First-principles data

According to r²SCAN, Ga1 H6 Y1 [R-3m] (on the lattice of YRhH6) has a density of states within about 0.2 eV of the Fermi level of 0.066 states/eV per atom.

According to LDA, Co1 Ge1 Ir1 Mn1 [F-43m] (at 3 GPa) has a density of states within about 0.2 eV of the Fermi level of 0.453 states/eV per atom, a mean Fermi velocity of 3.702 10⁵ m/s, a spin polarisation near the Fermi level of 14.83 % and a largest spin moment on one atom of 3.172 μB.

At the rVV10 level, Pd3 S3 Se2 Te1 [Cm] (on the lattice of Pt3TeS3Se2) shows a density of states within about 0.2 eV of the Fermi level of 0.431 states/eV per atom.

According to r2SCAN+rVV10, Ir3 Sc1 [Pm-3m] (on the lattice of VIr3) has a density of states within about 0.2 eV of the Fermi level of 0.896 states/eV per atom and a mean Fermi velocity of 4.502 10⁵ m/s.